{"formula": "orthorhombic AlIrO4", "sg": "Pmmm", "case": "Pmmm atomic arrangement with 0% mixed pairs", "xc": "DFT (r2SCAN)", "mean density of states in a window of roughly ±0.4 eV centred on EF [states/eV per atom]": 0.392, "spin polarisation of the electronic states near the Fermi level [%]": 9.90, "maximum local spin moment [Bohr magnetons]": 0.214, "energy relative to the ordered I41md structure [meV/atom]": 124.9}
{"formula": "orthorhombic Sn4PdRhBa2", "sg": "Amm2", "case": "at 6 gigapascals", "xc": "DFT (PBEsol)", "mean density of states in a window of roughly ±0.2 eV centred on EF [states/eV per atom]": 0.416}
{"formula": "triclinic In2RbCsBr4", "sg": "P1", "xc": "DFT (PBEsol)", "average volume per atom [Å³/atom]": 39}
{"formula": "tetragonal AuK3Cs2O2Te", "sg": "P-4m2", "xc": "DFT (LDA)", "me* [m_0]": 1.03}